Simulation summary

CsRbSn2O3 (space group R-3m) by MS2 (remark: doubtful: it includes the strain energy of another functional's geometry) -> formation energy from the elements -1.46 eV/atom
La2W2C3 (space group C2/m) by r2SCAN -> atomic volume 17.5 Å3/atom
Mn2Fe3AlS8 (space group R-3m, rhombohedral) by HISS -> largest on-site spin moment 4.398 μ_B
RbGeBi (space group P6_3mc, hexagonal) by N12 -> elastic stiffness c44 11.43 GPa, Poisson's ratio (Hill) 0.269, aggregate compressional wave velocity VP 2.573 km/s, aggregate shear-wave velocity VS 1.447 km/s, θD from the mean sound velocity 144.5 K
MgVS2 (space group C2/m, monoclinic) by PBEsol -> crystallographic density Dx 3.609 g/cc, average nearest-neighbor distance ⟨dNN⟩ 2.493 angstrom, a-axis length 5.998 angstrom, lattice parameter b 3.612 angstrom, length of lattice vector c 6.281 angstrom, β (conventional cell) 109.5 °
Cs2SrSnGeSe4 (space group Cm) by PBEsol -> atomic volume 32.5 Å3/atom
ScKS2O8 (space group C2/m, monoclinic), lattice parameters set to ScAgS2O8 values by HSE06 -> threshold energy for strong absorption (10 per micrometer) 6.755 eV, reflectance at 589 nm 5.415 %, refractive index at 589 nm 1.607, k (589 nm) 0.000, refractive index at 193 nm 1.931, k (193 nm) 0.011 [measured: unstrained ScKS2O8 (phase not stated): refractive index = 1.528 (single crystal, at 589 nm, in the basal plane, crystals regarded as uniaxial positive)]
FeB-type TiSi (space group Pnma, orthorhombic), +6.75% shear deformation between [001] and [010] by r2SCAN -> average nearest-neighbor distance ⟨dNN⟩ 2.432 angstrom, shortest Ti–neighbor distance in the first coordination shell 2.528 angstrom, maximum distance from Ti to its first-shell neighbors 2.753 angstrom
InAu2Sb (space group P4/mmm) by optB88-vdW (remark: without LO-TO splitting) -> top zone-centre optical mode 136 cm⁻¹
La4PtSe3 (space group Cmmm, orthorhombic), uniaxially strained by +1% along [010] by PBEsol -> DOS near EF (about ±0.2 eV) 0.639 states/eV per atom, E(ε) − E(0) 0.935 meV per atom, uniaxial stress (tension positive) 1.163 GPa
C4Br4S3 (space group P-1, triclinic), (010) in-plane biaxial strain of +0.75% by HSE06+D3 -> a-axis length 8.197 angstrom, lattice parameter b 8.315 angstrom, length of lattice vector c 9.216 angstrom, crystallographic density Dx 2.767 g/cc, average nearest-neighbor distance ⟨dNN⟩ 1.706 angstrom, shortest Br–neighbor distance in the first coordination shell 1.848 angstrom
MgSn5O6 (space group P4mm, tetragonal), (001) in-plane biaxial strain of -2% by LDA -> calculated VBM–CBM gap 0.17 eV